Computed values

With ωB97M-V/SMD//B3LYP-D4, we obtain for H3PO4-assisted hydrolysis of the Si–N bond in SiH2(NH2)-NHSiH3 (a cluster model of H-rich nitride or polysilazane) in aqueous solution (microsolvated by 3 extra waters, 1 mol/L etchant, associative route) (remark: this method missed its lab check; no saddle was found, so a constrained structure stands in for it) a Gibbs energy of the sixth transition state relative to the separated reactants (Si-N breaks, 25 °C) of -6.7 kJ/mol.

With ωB97M-V/SMD//B3LYP-D4, we obtain for the H2SO4-aided reaction of Si(NH2)3-NHSiH3 (SiN cluster model) with liquid water to break the Si-N bond (microsolvated by 3 additional H2O, c(preassociated etchant) = 1 mol/L, associative path) (remark: this method missed its lab check; the vibrations don't confirm a saddle) a Gibbs energy of the sixth transition state relative to the separated reactants (H transfer, 25 °C) of -88.4 kJ/mol.

Calculations on the aqueous cleavage of the Si-N bond of Si(NH2)2F-NHSiH3 (a cluster model of silicon nitride) by F⁻ (6 further explicit waters, etchant at 1 mol/L, associative path) with ωB97M-V/C-PCM//B3LYP-D4 (remark: this method missed its lab check; in ωB97M-V/SMD it lies below a neighboring minimum, so is no barrier from that side) yield a Gibbs energy of the sixth transition state relative to the separated reactants (H transfer, 25 °C) of 13.7 kJ/mol, a Gibbs energy of the seventh transition state relative to the separated reactants (H transfer, 25 °C) of 41.6 kJ/mol and a Gibbs energy of the ninth transition state relative to the separated reactants (Si-N breaks, 25 °C) of 42.3 kJ/mol.

Calculations on the aqueous cleavage of the Si-N bond of Si(NHSiH3)2F-NHSiH3 (a cluster model of silicon nitride) by water (helped by H2SO4) (3 further explicit waters, etchant at 1 mol/L, its parts already together, associative path) with r2SCAN-D4/SMD//B3LYP-D4 (remark: this method missed its lab check) yield a Gibbs energy of the sixth transition state relative to the separated reactants (Si-N breaks, 25 °C) of 19.0 kJ/mol and a Gibbs energy of the product complex relative to the separated reactants (25 °C) of -44.8 kJ/mol.